DFT results

ZnSn4 intermetallic (Ccce), (010) slab, 11.8 Å film by WC (remark: doubtful: it includes the strain energy of another functional's geometry) => γ_surf 0.5 J m⁻²
palladium indium antimonide (Pd7InSb2) (I4/mmm), neutral missing Sb atom, 30-atom cell by r²SCAN => density of states N(E) averaged over approximately EF ± 0.4 eV 0.386 states/eV per atom
Sc2Ag2Ti2Se5S3 (Cm) by r²SCAN => cell volume per atom 22 Å³/atom
mercury tin sulfide (HgSnS) (P2_1/m), (010) slab, 6.0 Å film by HSEsol (remark: doubtful) => electron affinity 3.9 eV
SrPd3Au2 intermetallic (P6/mmm), neutral Sr on the Au site, 36-atom cell by r2SCAN+SOC => density of states N(E) averaged over approximately EF ± 0.4 eV 0.450 states/eV per atom
Ti2CSi MAX phase, Bi atom occupying a Si lattice site, 1 in 8 by r²SCAN => a-axis length 3.073 Å, c-axis lattice parameter 12.91 Å, average bond length at the dopant site (6 nearest neighbors) 2.807 Å, ΔV/V (per-atom volumes) 2.619 %
CoPd2 (I4/mmm), (001) surface, 16.6 Å film by PBEsol+DMFT => largest screened d-shell local moment in the paramagnetic phase 1.894 Bohr magnetons, maximum equal-time d-shell moment 2.007 Bohr magnetons
Ti2Ir3Sn2 intermetallic (R3m) by HSE => density of states N(E) averaged over approximately EF ± 0.2 eV 0.859 states/eV per atom